Simulation summary

We ran r²SCAN+rVV10 on CsNa$_2$Au$_3$Sb$_2$ [R-3m] and found that its average electron effective mass is 0.19 m₀.
When La$_2$ScTaO$_7$ [Imma] is calculated with r2SCAN meta-GGA, the average electron effective mass is 1.60 m₀.
We ran r²SCAN+rVV10 on C$_{12}$H$_{17}$IO$_3$ [P2$_1$] and found that its average electron effective mass is 4.60 m₀.
When Li$_3$FeO$_4$ [P2/c] is calculated with r²SCAN+U, the average electron effective mass is 6.90 m₀.
We ran r²SCAN+rVV10 on C9H11NO5S [P21] and found that its average electron effective mass is 6.20 m₀.
When K$_2$NiCl$_4$ [I4/mmm] is calculated with r²SCAN+U+rVV10, the average electron effective mass is 2.50 m₀.
When InGaP2S8 [P222] is calculated with r²SCAN+rVV10, the average electron effective mass is 4.30 m₀.
When Cu$_3$GeO$_2$(PO$_4$)$_2$ [P2$_1$/m] is calculated with r2SCAN meta-GGA, the average electron effective mass is 15.00 m₀.